First-principles data

A complex of a nitrogen-site vacancy and a zirconium-on-aluminum substitution in wurtzite aluminium nitride (charge +1, spin 1/2, about Cs symmetry, nucleus: N with 4 Al at 1.88 to 1.89 Å, 3.7 Å from the atom with the most spin, mean of 2 alike) was studied in DD-PBE0 on HSE06 geometries, where its ¹⁴N isotropic hyperfine coupling constant equals 8.85 MHz, its axial part b of the ¹⁴N hyperfine interaction (A∥ = a_iso + 2b) equals 1.44 MHz, its ¹⁴N NQCC equals 0.20 MHz and its ∫(ρ↑ − ρ↓) dV over the atom's Voronoi cell equals 0.030 electrons.